First-principles data

| Compound | System | Method | Remark | Result |
|---|---|---|---|---|
| F_O in a-InGaZnO4 (cooling rate 270 K/ps) | averaged over sites, Fermi level at E_C, chemical potentials from ½F2 and ½O2 | HSE06 (relaxed in HSE06) | a learned potential made the glass; not checked against measurements; some of its traps are shallow in r2SCAN, and may ionise in a larger cell | formation energy at charge -1 0.36 eV |
| interstitial H in amorphous In-La-O with an In/La atomic ratio of 5/1 | mean over sites, Fermi level at the conduction band minimum, against ½H2 | DD-PBE0 | a learned potential made the glass; not checked against measurements | formation energy at charge +1 -0.50 eV; energy of formation at charge -1, taking only the hydride form for charge -1 0.89 eV |
| Al/Ru-terminated RuAl(110) with adsorbed Ru(PF3)2 | - | r²SCAN+rVV10//rev-vdW-DF2 | the same calculation in rev-vdW-DF2 missed its lab check; a pose with a barely broken bond is lower; some starts fell apart, so it may be short-lived; the slab's lower magnetic state isn't used | ΔE_form (ref. Ru(s), HF(g), PH3(g), H2(g)) -5.35 eV |
| HCOO adsorbed on Rh(111) with a precoverage of 3.0 PF3 nm⁻² | cell cross-section 1.01 nm^2 | r²SCAN+rVV10//rev-vdW-DF2 | the same calculation in rev-vdW-DF2 missed its lab check on clean surfaces; the slab's lower magnetic state isn't used | formation energy relative to H2O(g), CH4(g) and H2(g) 1.10 eV; adsorption energy difference from the bare surface (positive if weaker) -0.06 eV |
| oxygen vacancy in amorphous SnO2 | 15-site average, 3 Sn around the O site, Fermi level at the CBM, chemical potential from ½O2 | DFT-HSE06 | a learned potential made the glass; not checked against measurements | formation energy at charge +2 1.70 eV |
| hydrogen-occupied oxygen vacancy (one H) in a-Ga-Sn-Zn-O, metal atomic ratio Ga:Sn:Zn = 1:2:4 | averaged over sites, Fermi level at E_C, chemical potentials from ½O2 and ½H2 | DFT-r2SCAN | a learned potential made the glass; not checked against measurements; some of its traps are shallow in r2SCAN, and may ionise in a larger cell; at some sites another trap is over 1 eV lower | formation energy at charge -1 4.31 eV |
| Hf(CpH)(NH2)Cl2 adsorbed on Hf/N-terminated HfN(100) | - | optB88-vdW//rev-vdW-DF2 | the same calculation in rev-vdW-DF2 missed its lab check | reaction energy of formation from solid hafnium and the gases CH4, HCl, NH3 and H2 -2.63 eV |
| V_O near the a-ZrO2/a-Al2O3 interface | 2.0 Å into a-ZrO2 from interface 1, 3 Zr neighbors, E_F = E_VBM(a-ZrO2), O2 molecule reference | DFT-HSE06 | one site in one model; not converged with the cell's size; not checked against measurements | formation energy of the defect with charge q = -1 10.87 eV |
| V_O near the a-HfO2/1L-WS2 interface | interface 2, 1.6 Å into a-HfO2, site CN = 3 (Hf), ε_F at VBM of ML-WS2, μ set by the O2 molecule | r²SCAN+rVV10 | one site in one model; the defect moves or rebonds away from this site; not converged with the cell's size; a lower structure may be missing; not checked against measurements | formation energy of the defect with charge q = +2 0.45 eV |
| Rh(CH2CHCH2) adsorbed on Si-terminated MnP-type RhSi(011) (axes b < a < c) precovered with 15.2 Si per nm² | 1.58 nm² cell | rev-vdW-DF2 | this method missed its lab check on clean surfaces | formation energy w.r.t. Rh(s) + CH4(g) + H2(g) 1.46 eV; adsorption energy difference from the bare surface (positive if weaker) -0.64 eV |
| cyclo[CCCH2CH2CCH(O)CH2CH2] adsorbed on Ir(100) | - | r²SCAN+rVV10//rev-vdW-DF2 | the same calculation in rev-vdW-DF2 missed its lab check | formation energy relative to H2O(g), CH4(g) and H2(g) 6.64 eV |
| SiHCl2 on Si-terminated Mo3Si(110) with 8.9 preadsorbed Si atoms per nm² | cell cross-section 1.35 nm^2 | optB88-vdW//rev-vdW-DF2 | the same calculation in rev-vdW-DF2 missed its lab check on clean surfaces | formation energy relative to HCl(g), SiH4(g) and H2(g) -2.57 eV; adsorption energy difference from the bare surface (positive if weaker) 0.27 eV |